Q: What does DFT-LDA give for a 2D slab of orthorhombic germanium monosulfide (Pnma, #62) (number of layers: 3) (remark: doubtful)?
A: The effective mass of electrons is 0.49 mₑ.

Q: What does GGA-PBEsol give for Li2CuVS4 (P-42m)?
A: The effective mass of electrons is 2.02 mₑ.